DFT results

We ran GGA-PBEsol on the (130) TB in monoclinic HfO$_{2}$ (remark: from thin grains and few k-points, so it can be tenths of an eV off; a lower structure may exist) and found that its highest occupied state energy referenced to the bulk valence-band maximum is 0.17 eV and its energy of the lowest empty state relative to the bulk conduction-band edge is 0.12 eV.

When the Σ25 (430)[001] symmetric tilt grain boundary in diamond-cubic Si is calculated with r²SCAN (remark: from thin grains and few k-points, so it can be tenths of an eV off; may depend on the cell's size), the highest occupied state energy referenced to the bulk valence-band maximum is 0.12 eV and the energy of the lowest empty state relative to the bulk conduction-band edge is 0.06 eV.

We ran r²SCAN on the (111) twin interface in beta-Ga$_{2}$O$_{3}$ (remark: from thin grains and few k-points, so it can be tenths of an eV off; the two grains' band edges are offset, which narrows the gap) and found that its highest occupied state energy referenced to the bulk valence-band maximum is -0.03 eV and its energy of the lowest empty state relative to the bulk conduction-band edge is -0.14 eV.

We ran r²SCAN on the Σ3 (112)[1-10] symmetric tilt grain boundary in rock-salt MgO (remark: from thin grains and few k-points, so it can be tenths of an eV off) and found that its highest occupied state energy referenced to the bulk valence-band maximum is 0.25 eV and its energy of the lowest empty state relative to the bulk conduction-band edge is -1.28 eV.

We ran r²SCAN on the Σ7 (111) twist grain boundary in diamond-cubic C (remark: from thin grains and few k-points, so it can be tenths of an eV off) and found that its highest occupied state energy referenced to the bulk valence-band maximum is -0.08 eV and its energy of the lowest empty state relative to the bulk conduction-band edge is 0.24 eV.

When the Σ11 (77-1)/(-5-57)[1-10] asymmetric tilt grain boundary in diamond-cubic Ge is calculated with r²SCAN (remark: from thin grains and few k-points, so it can be tenths of an eV off; a lower structure may exist; may depend on the cell's size), the highest occupied state energy referenced to the bulk valence-band maximum is -0.17 eV and the energy of the lowest empty state relative to the bulk conduction-band edge is -0.11 eV.

We ran GGA-PBEsol on the (112)[1$\bar{1}$0] STGB in rutile TiO$_{2}$ (remark: from thin grains and few k-points, so it can be tenths of an eV off; may depend on the cell's size) and found that its highest occupied state energy referenced to the bulk valence-band maximum is -0.09 eV and its energy of the lowest empty state relative to the bulk conduction-band edge is 0.12 eV.

When the (312) twin boundary in rutile SnO2 is calculated with GGA-PBEsol (remark: from thin grains and few k-points, so it can be tenths of an eV off; the two grains' band edges are offset, which narrows the gap; a lower structure may exist; may depend on the cell's size), the highest occupied state energy referenced to the bulk valence-band maximum is 0.38 eV and the energy of the lowest empty state relative to the bulk conduction-band edge is -0.19 eV.